ordered ZnTe₀.₂₅S₀.₇₅ [Pmn2₁, #31] by DD-r2SCANH with spin-orbit coupling => computed band gap 3.29 eV